Computed values

## reaction Ru(Me-amd)2(CO)2* → Ru(CH3NC(CH3)NCH2)(Me-amd)(CO)2* + H* on Ru(0001) precovered with 1.3 Me-amd per nm², 1.59 nm² cell, Me-amd: N,N'-dimethylacetamidinate
r2SCAN+rVV10//rev-vdW-DF2 results
remark: the same calculation in rev-vdW-DF2 missed its lab check on clean surfaces' barriers; the search may have missed a lower arrangement of the layer; the clean surface was searched harder than the layer
ΔΔE_TS (covered − clean, each vs. gas phase): 0.56 eV